DFT results

Crystal & Case & Theory & Remark & Change in average atomic-site electrostatic potential from the bottom layer to the top layer [mV] \\
\hline
bilayer α-In$_2$Se$_3$ with AcBbA BcCaB stacking (tetrahedral sides facing each other) & under a vertical pressure of 8 GPa, sites lettered from the bottom, anions in capitals & rev-vdW-DF2 with spin-orbit coupling & not checked against measurements; a layer's own planes slip at some shifts, so it may keep its form only by symmetry; the stacking is a saddle in r2SCAN+rVV10 once the layers' own planes may shear & -1.1 \\